DFT results

PBEsol predicts that Sc8N5 in R-3m has a density of states within about 0.4 eV of the Fermi energy of 0.447 states/eV per atom.
vdW-DF3-opt1 predicts that a neutral Sr interstitial in SrMgIrO6 in P312 (27-atom cell) has a density of states within about 0.4 eV of the Fermi energy of 0.632 states/eV per atom.